Calculated properties

We ran r2SCAN on lanthanum magnesium nitride (La₃MgN) (#221) and found that its theoretical density is 5.43 g/cc, its cohesive energy of the solid is 4.37 eV atom⁻¹ and its DOS at the Fermi level is 0.86 per eV per atom.